Computed values

We ran HISS on triclinic NbTaAs2P2 in P1, No. 1 and found that its mixing energy relative to TaNbAs4 and TaNbP4 in the Cm structure is 21.00 meV atom⁻¹.